Calculated properties

Calculations on an In atom (bonded to 6 O at 2.11 to 2.32 Å) in non-crystalline In–Ga–Zn oxide with [In]:[Ga]:[Zn] = 10:1:1 (quenched structure 1, no defects) with r2SCAN with semicore states (remark: such values missed their lab check, which had only other elements; a learned potential made the glass) yield a ¹¹⁵In quadrupolar coupling constant C_Q of 197 MHz. With r2SCAN, we obtain for an In atom (bonded to 6 O; 3.30 Å from the defect) at an O vacancy holding two H (charge 0; as two H on metals; the missing O was bonded to 1 In and 2 Ga; nearest metals Ga at 1.8 Å, In at 2.1 Å, Ga at 2.9 Å, Ga at 3.0 Å and Ga at 3.3 Å) in a-InGaO (In:Ga = 1:1) (remark: such values missed their lab check, which had only other elements; a learned potential made the glass; includes a lasting rearrangement of the glass) a ¹¹⁵In quadrupolar coupling constant C_Q of 276 MHz and a quadrupole asymmetry parameter η of 0.72. With LAK on r2SCAN geometries, we obtain for an In atom (bonded to 6 O; 3.58 Å from the defect) at an O vacancy holding one H (charge +1; as H on metal; the missing O was bonded to 1 In and 2 Zn; nearest metals Zn at 1.9 Å, In at 2.0 Å, Zn at 2.0 Å, In at 3.2 Å and Zn at 3.3 Å) in a-InZnO (In:Zn = 1:2) (remark: such values missed their lab check, which had only other elements; a learned potential made the glass) a ¹¹⁵In quadrupolar coupling constant C_Q of 128 MHz. With r2SCAN with semicore states, we obtain for an In atom (bonded to 6 O at 2.12 to 2.25 Å) in non-crystalline In–Ga–Zn oxide with [In]:[Ga]:[Zn] = 2:3:1 (quenched structure 1, no defects) (remark: such values missed their lab check, which had only other elements; a learned potential made the glass) a ¹¹⁵In quadrupolar coupling constant C_Q of 141 MHz. Calculations on an In atom (bonded to 5 O; to 6 O without the defect; 3.76 Å from the defect) at an O vacancy holding one H (charge -1; as H on metal; the missing O was bonded to 3 In and 1 Ga; nearest metals In at 2.1 Å, In at 2.3 Å, Ga at 2.4 Å, In at 2.6 Å and Ga at 3.7 Å) in am-InGaZnO4 with HSE06 on r2SCAN geometries (remark: such values missed their lab check, which had only other elements; a learned potential made the glass; metals trap two of the electrons, and in HSE06 such forms are almost never as stable as charge +1) yield a ¹¹⁵In quadrupolar coupling constant C_Q of 145 MHz. With r2SCAN, we obtain for an In atom (bonded to 6 O; 3.02 Å from the defect) at interstitial H (charge +1; as a hydroxyl; nearest metals In at 2.5 Å, In at 2.5 Å, In at 3.0 Å, In at 3.0 Å and In at 3.0 Å) in non-crystalline In–Ga–Zn oxide with [In]:[Ga]:[Zn] = 5:1:3 (remark: such values missed their lab check, which had only other elements; a learned potential made the glass) a ¹¹⁵In quadrupolar coupling constant C_Q of -138 MHz and a quadrupole asymmetry parameter η of 0.58. With r2SCAN, we obtain for an In atom (bonded to 4 O and 1 H; to 5 O without the defect; 2.00 Å from the defect) at an O vacancy holding one H (charge +1; as H on metal; the missing O was bonded to 1 In, 1 Ga and 1 Zn; nearest metals Ga at 1.8 Å, In at 2.1 Å, Zn at 2.4 Å, In at 3.2 Å and Zn at 3.3 Å) in non-crystalline In–Ga–Zn oxide with [In]:[Ga]:[Zn] = 4:2:3 (remark: such values missed their lab check, which had only other elements; a learned potential made the glass) a ¹¹⁵In quadrupolar coupling constant C_Q of 117 MHz and a quadrupole asymmetry parameter η of 0.41. With r2SCAN, we obtain for an In atom (bonded to 6 O; 2.58 Å from the defect) at interstitial H (charge -1; as a hydroxyl; nearest metals Zn at 2.2 Å, Zn at 2.3 Å, In at 2.5 Å, In at 2.6 Å and In at 2.6 Å) in a-InZnO (In:Zn = 1:3) (remark: such values missed their lab check, which had only other elements; a learned potential made the glass; it may ionize in a larger cell; metals trap two of the electrons, and in HSE06 such forms are almost never as stable as charge +1; includes a lasting rearrangement of the glass) a ¹¹⁵In quadrupolar coupling constant C_Q of 150 MHz and a quadrupole asymmetry parameter η of 0.82. Calculations on an In atom (bonded to 5 O; 2.70 Å from the defect) at interstitial H (charge -1; as a hydroxyl; nearest metals In at 2.7 Å, In at 2.7 Å, In at 2.7 Å, Ga at 2.8 Å and In at 3.2 Å) in a-InGaO (In:Ga = 3:1) with r2SCAN (remark: such values missed their lab check, which had only other elements; a learned potential made the glass; metals trap two of the electrons, and in HSE06 such forms are almost never as stable as charge +1; includes a lasting rearrangement of the glass) yield a ¹¹⁵In quadrupolar coupling constant C_Q of 131 MHz and a quadrupole asymmetry parameter η of 0.71. With HSE06 on r2SCAN geometries, we obtain for an In atom (bonded to 5 O; 3.38 Å from the defect) at interstitial H (charge +1; as a hydroxyl; nearest metals In at 2.6 Å, Ga at 2.6 Å, In at 2.6 Å, Ga at 2.6 Å and In at 2.9 Å) in non-crystalline In–Ga–Zn oxide with [In]:[Ga]:[Zn] = 2:1:1 (remark: such values missed their lab check, which had only other elements; a learned potential made the glass; includes a lasting rearrangement of the glass) a ¹¹⁵In quadrupolar coupling constant C_Q of 210 MHz. With HSE06 on r2SCAN geometries, we obtain for an In atom (bonded to 6 O; 2.84 Å from the defect) at interstitial H (charge -1; as a hydroxyl; nearest metals Ga at 2.4 Å, Zn at 2.6 Å, Zn at 2.6 Å, In at 2.8 Å and Ga at 2.9 Å) in non-crystalline In–Ga–Zn oxide with [In]:[Ga]:[Zn] = 2:2:1 (remark: such values missed their lab check, which had only other elements; a learned potential made the glass; it may ionize in a larger cell; metals trap two of the electrons, and in HSE06 such forms are almost never as stable as charge +1) a ¹¹⁵In quadrupolar coupling constant C_Q of -125 MHz. Calculations on an In atom (bonded to 5 O; to 6 O without the defect; 3.01 Å from the defect) at an O vacancy holding one H (charge +1; as H on metal; the missing O was bonded to 1 In and 3 Zn; nearest metals Zn at 2.0 Å, Zn at 2.1 Å, Zn at 2.4 Å, In at 2.5 Å and In at 3.0 Å) in non-crystalline In–Ga–Zn oxide with [In]:[Ga]:[Zn] = 3:1:1 with HSE06 on r2SCAN geometries (remark: such values missed their lab check, which had only other elements; a learned potential made the glass; the sign means little, as η is near 1) yield a ¹¹⁵In quadrupolar coupling constant C_Q of -247 MHz. Calculations on an In atom (bonded to 6 O; 3.57 Å from the defect) at interstitial H (charge +1; as a hydroxyl; nearest metals In at 2.6 Å, Zn at 2.6 Å, In at 2.7 Å, In at 2.8 Å and Ga at 3.2 Å) in non-crystalline In–Ga–Zn oxide with [In]:[Ga]:[Zn] = 4:1:1 with LAK on r2SCAN geometries (remark: such values missed their lab check, which had only other elements; a learned potential made the glass) yield a ¹¹⁵In quadrupolar coupling constant C_Q of 215 MHz. With LAK on r2SCAN geometries, we obtain for an In atom (bonded to 5 O at 2.08 to 2.35 Å) in am-In2O3 (quenched structure 3, no defects) (remark: such values missed their lab check, which had only other elements; a learned potential made the glass) a ¹¹⁵In quadrupolar coupling constant C_Q of -203 MHz. Calculations on an In atom (bonded to 6 O; 3.78 Å from the defect) at interstitial H (charge -1; as a hydroxyl; nearest metals In at 2.5 Å, Zn at 2.7 Å, In at 2.8 Å, In at 2.8 Å and In at 3.1 Å) in amorphous In-Ga-Zn oxide (In:Ga:Zn = 2:1:3) with LAK on r2SCAN geometries (remark: such values missed their lab check, which had only other elements; a learned potential made the glass; it may ionize in a larger cell; metals trap two of the electrons, and in HSE06 such forms are almost never as stable as charge +1; includes a lasting rearrangement of the glass) yield a ¹¹⁵In quadrupolar coupling constant C_Q of -173 MHz. With LAK on r2SCAN geometries, we obtain for an In atom (bonded to 6 O at 2.13 to 2.49 Å) in non-crystalline In–Ga–Zn oxide with [In]:[Ga]:[Zn] = 3:1:2 (quenched structure 3, no defects) (remark: such values missed their lab check, which had only other elements; a learned potential made the glass) a ¹¹⁵In quadrupolar coupling constant C_Q of 200 MHz. With HSE06 on r2SCAN geometries, we obtain for an In atom (bonded to 5 O; 3.14 Å from the defect) at an O vacancy holding one H (charge +1; as H on metal; the missing O was bonded to 2 In and 1 Zn; nearest metals In at 2.0 Å, Zn at 2.1 Å, In at 2.2 Å, In at 3.1 Å and Zn at 3.7 Å) in a-InZnO (In:Zn = 1:1) (remark: such values missed their lab check, which had only other elements; a learned potential made the glass) a ¹¹⁵In quadrupolar coupling constant C_Q of -250 MHz. Calculations on an In atom (bonded to 6 O; 3.88 Å from the defect) at interstitial H (charge -1; as H on metal; nearest metals Ga at 1.6 Å, Zn at 2.1 Å, Ga at 2.6 Å, Zn at 2.7 Å and Ga at 3.1 Å) in non-crystalline In–Ga–Zn oxide with [In]:[Ga]:[Zn] = 1:1:2 with LAK on r2SCAN geometries (remark: such values missed their lab check, which had only other elements; a learned potential made the glass; usually not the lowest form at this charge) yield a ¹¹⁵In quadrupolar coupling constant C_Q of 261 MHz. Calculations on an In atom (bonded to 5 O; 3.51 Å from the defect) at an O vacancy holding one H (charge +1; as H on metal; the missing O was bonded to 3 In; nearest metals In at 1.8 Å, In at 2.1 Å, In at 3.5 Å, In at 3.6 Å and In at 3.6 Å) in amorphous In-Zn oxide (In:Zn = 2:1) with LAK on r2SCAN geometries (remark: such values missed their lab check, which had only other elements; a learned potential made the glass; includes a lasting rearrangement of the glass) yield a ¹¹⁵In quadrupolar coupling constant C_Q of -188 MHz. Calculations on an In atom (bonded to 5 O; 2.87 Å from the defect) at interstitial H (charge +1; as a hydroxyl; nearest metals Ga at 2.4 Å, In at 2.6 Å, In at 2.9 Å, In at 2.9 Å and In at 3.1 Å) in non-crystalline In–Ga–Zn oxide with [In]:[Ga]:[Zn] = 3:2:1 with r2SCAN (remark: such values missed their lab check, which had only other elements; a learned potential made the glass; includes a lasting rearrangement of the glass) yield a ¹¹⁵In quadrupolar coupling constant C_Q of -286 MHz and a quadrupole asymmetry parameter η of 0.19. With HSE06 on r2SCAN geometries, we obtain for an In atom (bonded to 6 O; 3.87 Å from the defect) at an O vacancy holding one H (charge +1; as H on metal; the missing O was bonded to 1 In and 3 Ga; nearest metals Ga at 2.0 Å, In at 2.3 Å, Ga at 2.4 Å, Ga at 2.9 Å and In at 3.6 Å) in amorphous In-Ga oxide (In:Ga = 1:5) (remark: such values missed their lab check, which had only other elements; a learned potential made the glass) a ¹¹⁵In quadrupolar coupling constant C_Q of -189 MHz. With r2SCAN, we obtain for an In atom (bonded to 6 O; 3.52 Å from the defect) at an O vacancy holding one H (charge -1; as H on metal; the missing O was bonded to 1 In, 2 Ga and 1 Zn; nearest metals Ga at 1.8 Å, In at 2.0 Å, In at 2.2 Å, Zn at 2.5 Å and In at 3.2 Å) in non-crystalline In–Ga–Zn oxide with [In]:[Ga]:[Zn] = 1:2:1 (remark: such values missed their lab check, which had only other elements; a learned potential made the glass; the structure isn't a minimum in HSE06; metals trap two of the electrons, and in HSE06 such forms are almost never as stable as charge +1) a ¹¹⁵In quadrupolar coupling constant C_Q of -410 MHz and a quadrupole asymmetry parameter η of 0.59.